Calculated properties

Within HISS, Ir replacing Hf in baddeleyite-type hafnia (spin state with total moment 0 μB for defect charge +1 and 1 μB for defect charge 0) (remark: the spin is unsure; a lower electronic state was found; such values missed their lab check) is found to have a vertical emission energy if radiative (electron capture at charge +1) of 3.00 eV and a vertical photoionization energy (electron release from charge 0) of 6.16 eV.
Within DD-r²SCAN, a H–O defect pair (H_i–O_i) in low quartz (silica) (net spin moment: 0 μB for charge +1, 1 μB for charge 0, metastable defect configuration for charge 0) (remark: a lower electronic state was found; such values missed their lab check) is found to have a vertical emission energy if radiative (electron capture at charge +1) of 1.08 eV and a vertical photoionization energy (hole release from charge +1) of 9.50 eV.
Within DD-r²SCAN, a C self-interstitial in 4H-silicon carbide (spin state with total moment 1 μB for defect charge +1 and 2 μB for defect charge 0) (remark: the spin is unsure; such values missed their lab check) is found to have a vertical emission energy if radiative (electron capture at charge +1) of 1.42 eV, a vertical photoionization energy (electron release from charge 0) of 2.35 eV, a vertical emission energy if radiative (hole capture at charge 0) of 1.15 eV and a vertical photoionization energy (hole release from charge +1) of 2.08 eV.
Tc replacing Ga in monoclinic gallium(III) oxide (Ga sublattice position coordinated by 6 O atoms, mean separation 2.00 Å, total spin magnetization 3 μB (charge state +1), 2 μB (charge state 0)) was studied in HISS (remark: such values missed their lab check), where its vertical emission energy if radiative (electron capture at charge +1) equals 0.43 eV and its vertical photoionization energy (electron release from charge 0) equals 2.29 eV.
Within DD-r²SCAN, a vacancy on the As sublattice in cubic gallium arsenide (spin state with total moment 0 μB for defect charge +3 and 1 μB for defect charge +2) (remark: one charge is never the lowest (negative U); such values missed their lab check) is found to have a vertical emission energy if radiative (electron capture at charge +3) of 0.83 eV and a vertical photoionization energy (hole release from charge +3) of 0.52 eV.
Rh replacing Zr in monoclinic zirconium dioxide (spin state with total moment 0 μB for defect charge -1 and 1 μB for defect charge -2) was studied in r²SCAN (remark: one charge is never the lowest (negative U); the host also self-traps holes; such energies were too low in their lab check), where its vertical emission energy if radiative (hole capture at charge -2) equals 2.05 eV.
A nitrogen–silicon divacancy (V_N–V_Si) in beta-silicon nitride (N sublattice position coordinated by 3 Si atoms, mean separation 1.73 Å, total spin magnetization 1 μB (charge state -2), 0 μB (charge state -3)) was studied in r²SCAN (remark: one charge is never the lowest (negative U); such energies were too low in their lab check), where its vertical emission energy if radiative (electron capture at charge -2) equals 2.41 eV, its vertical photoionization energy (electron release from charge -3) equals 3.60 eV, its vertical emission energy if radiative (hole capture at charge -3) equals 1.39 eV and its vertical photoionization energy (hole release from charge -2) equals 2.58 eV.
Within HISS, a vacancy of Si next to interstitial H in diamond cubic Si [Fd-3m] (net spin 1 μB at charge 0 and 2 μB at charge -1) (remark: the spin is unsure; such values missed their lab check) is found to have a vertical emission energy if radiative (electron capture at charge 0) of 0.18 eV, a vertical photoionization energy (electron release from charge -1) of 0.60 eV, a vertical emission energy if radiative (hole capture at charge -1) of 0.82 eV and a vertical photoionization energy (hole release from charge 0) of 1.25 eV.
Ag on Ga's site in wurtzite GaN [P63mc] (net spin 2 μB at charge 0 and 1 μB at charge -1) was studied in r²SCAN (remark: such energies were too low in their lab check), where its vertical emission energy if radiative (electron capture at charge 0) equals 1.12 eV, its vertical photoionization energy (electron release from charge -1) equals 1.81 eV, its vertical emission energy if radiative (hole capture at charge -1) equals 0.55 eV and its vertical photoionization energy (hole release from charge 0) equals 1.24 eV.
A vacancy of Si in Si2N2O [Cmc21] (net spin 1 μB at charge -1 and 0 μB at charge -2, in a metastable form at charge -1) was studied in HISS (remark: one charge is never the lowest (negative U); such values missed their lab check), where its vertical emission energy if radiative (electron capture at charge -1) equals 3.40 eV, its vertical photoionization energy (electron release from charge -2) equals 5.81 eV, its vertical emission energy if radiative (hole capture at charge -2) equals 1.62 eV and its vertical photoionization energy (hole release from charge -1) equals 4.03 eV.
An interstitial H atom in zircon-type hafnium silicate (spin state with total moment 1 μB for defect charge 0 and 0 μB for defect charge -1) was studied in r²SCAN (remark: one charge is never the lowest (negative U); such energies were too low in their lab check), where its vertical emission energy if radiative (electron capture at charge 0) equals 0.97 eV, its vertical photoionization energy (electron release from charge -1) equals 5.17 eV, its vertical emission energy if radiative (hole capture at charge -1) equals 0.82 eV and its vertical photoionization energy (hole release from charge 0) equals 5.02 eV.
Within r²SCAN, a vacancy on the O sublattice in ordered Hf0.5Zr0.5O2 [Pc, monoclinic] (O site, CN = 2 Hf + 2 Zr, ⟨d⟩ = 2.19 Å, M = 1 μB (q = +1) and 0 μB (q = 0), metastable geometry for q = +1) (remark: the host also self-traps holes; such energies were too low in their lab check) is found to have a vertical emission energy if radiative (hole capture at charge 0) of 2.16 eV and a vertical photoionization energy (hole release from charge +1) of 3.94 eV.
Zn replacing La in hexagonal lanthana [P-3m1, trigonal] (spin state with total moment 1 μB for defect charge 0 and 0 μB for defect charge -1) was studied in DD-r²SCAN (remark: the same atoms are lower as another defect; the host also self-traps holes; such values missed their lab check), where its vertical emission energy if radiative (hole capture at charge -1) equals 0.25 eV and its vertical photoionization energy (hole release from charge 0) equals 2.50 eV.
Within HISS, As at a substitutional site in diamond (carbon) (spin state with total moment 0 μB for defect charge +1 and 1 μB for defect charge 0) (remark: such values missed their lab check) is found to have a vertical emission energy if radiative (electron capture at charge +1) of 0.12 eV, a vertical photoionization energy (electron release from charge 0) of 0.50 eV, a vertical emission energy if radiative (hole capture at charge 0) of 5.52 eV and a vertical photoionization energy (hole release from charge +1) of 5.90 eV.